First-principles data

TaAlNi amorphous alloy (atomic ratio Ta:Al:Ni = 72:20:8) by r²SCAN (remark: a learned potential made the glass) → density 13.50 g/cm³, mean coordination 12.4, mean bond length 2.913 Å, formation energy -0.0101 eV/atom
a-GeAsTeSe (atomic ratio Ge:As:Te:Se = 8:27:53.3:11.7) by a learned potential → density 5.161 g/cm³, number density 30.09 atoms/nm³, mean coordination 2.534
CoHfNbSi amorphous alloy (atomic ratio Co:Hf:Nb:Si = 60:19:16:5) by r²SCAN (remark: a learned potential made the glass) → density 10.29 g/cm³, mean coordination 12.2, mean bond length 2.698 Å, formation energy -0.0915 eV/atom
a-GeSiSbS (atomic ratio Ge:Si:Sb:S = 10:7:10:73) by a learned potential → density 2.559 g/cm³, number density 34.40 atoms/nm³
a-GeSiS (atomic ratio Ge:Si:S = 22:44:34) by r²SCAN+rVV10 (remark: a learned potential made the glass) → density 2.896 g/cm³, Young's modulus 63.5 GPa, mean coordination 3.32, mean bond length 2.318 Å, formation energy -0.152 eV/atom
amorphous Sn57In35Zn8 oxide by r²SCAN+rVV10 (remark: a learned potential made the glass) → density 6.605 g/cm³, Young's modulus 111 GPa, mean coordination of the cations 5.68, mean bond length 2.094 Å, formation energy -1.75 eV/atom
amorphous As17Ge11Ga6Te66 by r²SCAN+rVV10 (remark: a learned potential made the glass) → density 5.381 g/cm³, Young's modulus 20.5 GPa, mean coordination 2.63, mean bond length 2.671 Å, formation energy 0.0295 eV/atom
a-Zn–Sn–W–O (25.5 at.% Zn, 13.6 at.% Sn, 2.1 at.% W and 58.8 at.% O) by r²SCAN+rVV10 (remark: a learned potential made the glass) → density 6.145 g/cm³, Young's modulus 101 GPa, mean coordination of the cations 4.89, mean bond length 2.012 Å, formation energy -1.70 eV/atom